Calculated properties

F_O in a-InGaZnO$_4$ (cooling rate 3 K/ps), at an O site originally bonded to Ga at 1.82 Å, Zn at 1.91 Å, In at 2.07 Å
functional: DD-PBE0
remark: a learned potential made the glass; not checked against measurements; one site in one model
O vacancy filling energy relative to ½F$_2$ (q = 0 empty, q = +1 filled, E$_F$ at the CBM, negative if exothermic): -3.57 eV
O vacancy filling energy relative to ½F$_2$ (q = +2 empty, q = +1 filled, E$_F$ at the CBM, negative if exothermic): -6.00 eV